First-principles data

Q: What does vdW-DF2 give for a neutral chlorine monovacancy (V_Cl) in CdCl6Cs2Sr (Fm-3m) (30-atom supercell, referenced to the pure elements) (remark: doubtful: it includes the strain energy of another functional's geometry)?
A: The formation energy E_f is 3.77 eV.

Task: estimate the SevenNet-0 (machine-learned potential) result for a neutral Ga vacancy in PtGaSi (F-43m) (48-atom cell, from the pure elements).
Answer: formation energy E_f 0.94 eV